Calculated properties

*CH3C(CH)OH → *CH2C(CH)OH + *H over Rh(111) by r2SCAN+rVV10//rev-vdW-DF2 (remark: not checked against measurements; the slab's lower magnetic state isn't used) -> energy change of the surface reaction, each species adsorbed on its own -0.18 eV
reaction Ti(C6H6)* → Ti* + C6H6* on Si-terminated C49-TiSi2(021) (axes a < c < b) by RPBE//rev-vdW-DF2 (remark: this method puts whole depositions too far uphill) -> energy change of the surface reaction, each species adsorbed on its own 1.28 eV
phosphosilicate glass with one P to eight Si (modelled as Si32P4O74), reaction P-O + NH3 → P-NH2 + H-O of one molecule with one P-O bond, lowest found in a search over such bonds by r2SCAN on r2SCAN+rVV10 geometries (remark: the same calculation in r2SCAN+rVV10 missed its lab check on reaction energies; the glass is a bond-switching model) -> E(product) − E(empty glass) − E(free molecule) -0.31 eV
the reaction CH3C(O)2CHC(CH3)O* → acac* + O* on Ru(10-15), acac: acetylacetonate by RPBE//rev-vdW-DF2 (remark: not checked against measurements) -> energy change of the surface reaction, each species adsorbed on its own -1.57 eV
the reaction acac* + HCOOH* → Hacac* + HCOO* on Ir(111), Hacac: acetylacetone (enol), acac: acetylacetonate by rev-vdW-DF2 (remark: not checked against measurements) -> energy change of the surface reaction, each species adsorbed on its own -0.51 eV
the reaction Mo(C2H5)I3* → Mo(C2H4)I3* + H* on Mo(110) by RPBE//rev-vdW-DF2 (remark: this method puts whole depositions too far uphill) -> energy change of the surface reaction, each species adsorbed on its own -0.38 eV
CuCl* + H* → Cu* + HCl* on Cu(111) by optB88-vdW//rev-vdW-DF2 (remark: this method puts whole depositions too far uphill) -> energy change of the surface reaction, each species adsorbed on its own 1.15 eV
the reaction Mo(CO)2* → Mo(CO)* + CO* on Si-terminated Mo3Si(110) by r2SCAN+rVV10//rev-vdW-DF2 (remark: this method puts whole depositions too far uphill) -> energy change of the surface reaction, each species adsorbed on its own 0.18 eV
clean tungsten (110) surface, reaction MoF6 → MoF5* + F* at a full inhibitor layer of 3-hexyne (bound by hexyne → C6H9* + ½ H2; 3.4 per nm²), lateral cell area: 1.48 nm² by r2SCAN+rVV10 (remark: not checked against measurements; a product has no bond to the surface, and might desorb) -> ΔEr for forming the adsorbed products from the non-interacting reactants -1.49 eV
dissociation of adsorbed SiH2I into SiH2* and I* on Si-terminated CoSi2(111) by optB88-vdW//rev-vdW-DF2 (remark: not checked against measurements) -> energy change of the surface reaction, each species adsorbed on its own -0.30 eV
the reaction Al(CH3CH(CH2)CH3)2Cl* → Al(CH3CH(CH2)CH3)Cl* + CH3CH(CH2)CH3* on Al/Rh-terminated RhAl(110) by r2SCAN+rVV10//rev-vdW-DF2 (remark: this method puts whole depositions too far uphill; an adsorbate has partly split) -> energy change of the surface reaction, each species adsorbed on its own 0.10 eV
otherwise clean Si0.25Ge0.75(001)-2×1 with its in-plane lattice constant fixed to that of Si (strain −3.0%), reaction Cl* + H* → HCl(g) (recombinative desorption) at neighbouring atoms of two dimers in one row (Si-Cl and Si-H), 2.36 nm² slab cell by r2SCAN+rVV10 (remark: not checked against measurements; a state with two lone dangling bonds may have a lower, spin-polarized form; one random arrangement of the alloy) -> reaction energy with products at infinite separation 2.65 eV, energy of reaction to the adsorbed products (desorption not included) 2.25 eV, energy of desorption of the gaseous product 0.39 eV
Si40O70 model of amorphous SiOₓ with x = 1.75, reaction Si-O + NH3 → Si-NH2 + H-O of one molecule with one Si-O bond, lowest-lying among such bonds considered by rev-vdW-DF2 on r2SCAN+rVV10 geometries (remark: the same calculation in r2SCAN+rVV10 missed its lab check on reaction energies; the glass is a bond-switching model) -> E(product) − E(empty glass) − E(free molecule) -0.08 eV
conversion of surface-bound cyclo[C(CHCH3)CHCHCHCH] to cyclo[C(CHCH2)CHCHCHCH] by O adatoms, with OH* as co-product, on Co(0001) by r2SCAN+rVV10//rev-vdW-DF2 (remark: not checked against measurements) -> energy change of the surface reaction, each species adsorbed on its own -0.28 eV
*CH3CHCH → *CH3CCH + *H on the Al/Sc-terminated Al3Sc(111) facet by r2SCAN+rVV10//rev-vdW-DF2 (remark: not checked against measurements) -> energy change of the surface reaction, each species adsorbed on its own -0.35 eV
amorphous SiO2 with 4.1×10¹⁴ OH/cm², reaction O-[C5H13O2Si]* + Hf(NMe2)4 → O-Hf(NMe2)3* + [C5H13O2Si]NMe2 (Hf(NMe2)4 = tetrakis(dimethylamido)hafnium) at a full inhibitor layer of trimethoxy(propyl)silane (bound by Si(nPr)(OMe)3 + H* → SiC5H13O2* + CH4O; 2.8 per nm²), less one molecule per cell,, lateral cell area: 1.45 nm² by ωB97M-V//r2SCAN+rVV10 (remark: not checked against measurements; one patch of a glass that a learned potential made; the slab has a lower form) -> ΔEr for forming the adsorbed products from the non-interacting reactants -0.49 eV, reaction energy including product desorption, relative to the separated reactants -0.62 eV
bond scission step MoO2NCl* → MoO2Cl* + N* on the Mo/N-terminated (001) facet of β-Mo2N by RPBE//rev-vdW-DF2 (remark: this method puts whole depositions too far uphill) -> energy change of the surface reaction, each species adsorbed on its own -0.26 eV
*Al(C2H5)F2 → *Al(C2H5)F + *F on the Al/Ni-terminated NiAl(110) facet by r2SCAN+rVV10//rev-vdW-DF2 (remark: this method puts whole depositions too far uphill) -> energy change of the surface reaction, each species adsorbed on its own 0.80 eV
the reaction CH2C(CH2)NCCH2* → CH2C(CH2)N* + CH2C* on Al-terminated θ-CuAl2(001) by r2SCAN+rVV10//rev-vdW-DF2 (remark: not checked against measurements; the surface itself rearranges) -> energy change of the surface reaction, each species adsorbed on its own -0.71 eV
amorphous Al2O3 with 7.2×10¹⁴ OH/cm², reaction Ru(tmm)(CO)3 → Ru(tmm)(CO)2* + CO (Ru(tmm)(CO)3 = tricarbonyl(trimethylenemethane)ruthenium) at a full inhibitor layer of acetylacetone (enol) (bound by Hacac + OH* → C5H7O2* + H2O; 3.6 per nm²), lateral cell area: 1.11 nm² by optB88-vdW//r2SCAN+rVV10 (remark: not checked against measurements; a surface atom is drawn up, over an unknown barrier; one patch of a glass that a learned potential made; the slab has a lower form) -> ΔEr for forming the adsorbed products from the non-interacting reactants 1.37 eV, reaction energy including product desorption, relative to the separated reactants 1.41 eV
Ti(NH3)Br3* → TiBr3* + NH3* on N/Ti-terminated TiN(100) by RPBE//rev-vdW-DF2 (remark: this method puts whole depositions too far uphill) -> energy change of the surface reaction, each species adsorbed on its own 0.14 eV
NH2* + CH* formation from CHNH2* on the (10-11) plane of ε-TaN with a terminating N layer by RPBE//rev-vdW-DF2 (remark: not checked against measurements) -> energy change of the surface reaction, each species adsorbed on its own -1.52 eV
the reaction SiCl3N(C(CH3)(NCH(CH3)2))(CH(CH3)2)* → iPr-amd* + SiCl3* on Ni/Si-terminated NiSi(111), iPr-amd: N,N'-diisopropylacetamidinate by rev-vdW-DF2 (remark: not checked against measurements; a lower, chelated state may have been missed) -> energy change of the surface reaction, each species adsorbed on its own -1.64 eV
wurtzite CoO(0001) with 5.7 bridging OH per nm² (a model of native cobalt oxide), reaction MoO2Cl2 → MoO2Cl* + Cl*, lateral cell area: 1.40 nm² by HSE06-D3(BJ)//r2SCAN+rVV10 (remark: not checked against measurements; other bonds change too) -> ΔEr for forming the adsorbed products from the non-interacting reactants -3.25 eV
TiO2 in the amorphous state, reaction Ti-O + H2O → Ti-OH + H-O of one molecule with one Ti-O bond, scission of one 1.82 Å bond chosen for its low-energy product, with 5 O around the attacked titanium and 2 Ti subtending 146° at the leaving oxygen by r2SCAN+rVV10 (remark: this method missed its lab check on reaction energies; a learned potential made the glass; other bonds change too; the search is unsure in glasses with a metal; the attacked bond doesn't fully break) -> E(product) − E(empty glass) − E(free molecule) -0.90 eV
amorphous Al2SiO5, reaction Al-O + HF → Al-F + H-O of one molecule with one Al-O bond, at one 1.72 Å bond picked for a low transition state, with the attacked Al bonded to 4 O, and the leaving O to 1 Si and 1 Al at an angle of 121° to the bond by r2SCAN+rVV10 (remark: this method missed its lab check on reaction energies; a learned potential made the glass; other bonds change too; the search is unsure in glasses with a metal; the attacked bond doesn't fully break) -> E(product) − E(empty glass) − E(free molecule) -1.63 eV
H-covered Ge(001)-2×1, reaction H* + H* → H2(g) (recombinative desorption; both atoms leave one Ge atom) with both atoms from the first of two neighbouring top atoms that aren't dimerised (GeH-H and SnH-H), 2.56 nm² cell by rev-vdW-DF2//r2SCAN+rVV10 (remark: not checked against measurements) -> reaction energy with products at infinite separation 0.37 eV, energy of reaction to the adsorbed products (desorption not included) 0.62 eV
NH2/NH-terminated amorphous Si3N4 (4.3 NH2/nm², 4.3 NH/nm²), reaction [C2H2N3]* + MoCl5 → Cl* + [C2H2N3]MoCl4 at a full inhibitor layer of 1,2,4-triazole (bound by triazole + NH2* → C2H2N3* + NH3; 3.4 per nm²), lateral cell area: 1.16 nm² by r2SCAN+rVV10 (remark: not checked against measurements; its edge-sharing tetrahedra may be unusually reactive; one patch of a glass that a learned potential made; the slab has a lower form) -> ΔEr for forming the adsorbed products from the non-interacting reactants -0.54 eV, reaction energy including product desorption, relative to the separated reactants 0.25 eV
ScF3(100) at its fivefold site, ligand transfer F* + AlCl(CH3)2 → CH3* + AlFCl(CH3), which hands CH3 to a top Sc atom (originally bonded to 5 F), 1.62 nm² cell by HSE06-D3(BJ)//r2SCAN+rVV10 (remark: not checked against measurements; the product has a lower form) -> reaction energy at infinite separation of both reactants and products 1.29 eV, ΔE_des of the gaseous product 2.91 eV
amorphous WO3 with 4.1 × 10¹⁴ OH/cm² (model of W native oxide), reaction O-H* + MoO2Cl2 → O-MoO2Cl* + HCl, lateral cell area: 1.46 nm² by ωB97M-V//r2SCAN+rVV10 (remark: not checked against measurements; one patch of a glass that a learned potential made; other bonds change too) -> ΔEr for forming the adsorbed products from the non-interacting reactants -0.39 eV, reaction energy including product desorption, relative to the separated reactants -0.04 eV, energy required to desorb the gaseous product 0.36 eV
NH3* + I* → NH2* + HI* on Si-terminated NiSi2(111) by RPBE//rev-vdW-DF2 (remark: not checked against measurements) -> energy change of the surface reaction, each species adsorbed on its own 1.05 eV
reaction MoH2(Cp)* → MoH(Cp)* + H* on Si-terminated tetragonal MoSi2(112) by RPBE//rev-vdW-DF2 (remark: this method puts whole depositions too far uphill) -> energy change of the surface reaction, each species adsorbed on its own -1.01 eV